Computed values

1. Zr2Te3 (C2/m): r2SCAN+rVV10 R at λ = 450 nm 29 %, R at λ = 550 nm 31 %, R at λ = 633 nm 37 %, R at λ = 650 nm 38 %
2. Ca4Ag2ZnIn (R-3m): r2SCAN R at λ = 450 nm 46 %, R at λ = 550 nm 30 %, R at λ = 633 nm 63 %, R at λ = 650 nm 68 %